First-principles data

zinc-blende gallium phosphide, phosphorus-site chlorine (Cl(P)), charge state 0, optimized geometry with off-center Cl by PBEsol (remark: rough, as an atom is too loosely held to be harmonic) → on-site spring constant k_min of chlorine in the most compliant direction 0.9 eV/Å², on-site IFC of Cl (intermediate axis) 4.1 eV/Å², largest eigenvalue of the on-site force-constant matrix of Cl 7.3 eV/Å²
BN in F-43m, Cl on N's site, neutral by r2SCAN → on-site spring constant k_min of chlorine in the most compliant direction 25.0 eV/Å², on-site IFC of Cl (intermediate axis) 29.6 eV/Å², largest eigenvalue of the on-site force-constant matrix of Cl 30.7 eV/Å²